Simulation summary

Crystal & Space group & Functional & Bulk modulus [GPa] \\
\hline
Fe3Pt & P63/mmc & SevenNet-0 (machine-learned potential) & 146 \\
AlCo4NiPt4 & Cmmm & PET-OMat-S (machine-learned potential) & 174 \\
AlAu2Ca & P6_3/mmc & SevenNet-0 (machine-learned potential) & 66 \\
FeTa2V & Pm-3m & PET-OMat-S (machine-learned potential) & 199 \\
GaAlSb2 & I-42d & DFT (PBEsol) & 53 \\
Ge2Hf2NbTa & Immm & SevenNet-l3i5 (machine-learned potential) & 149 \\
NiRh3Zn4 & P4/mmm & DFT (PBEsol) & 193 \\
CuNiTa & P-6m2 & EAM (force field) & 146 \\
Mg6TiO8 & Fm-3m & DFT (PBEsol) & 140 \\
GaAl2In3P3Sb3 & Pmm2 & DFT (PBEsol) & 58 \\
CoPt7Ge4 & Pm & PET-OMat-S (machine-learned potential) & 157 \\
AgIn2Ni & Imm2 & DFT (PBEsol) & 89 \\